Calculated properties

Compound	Symmetry	Functional	Calculated E<sub>gap</sub> [eV]
TiTa<sub>4</sub>Mo	No. 2	rev-vdW-DF2	0.00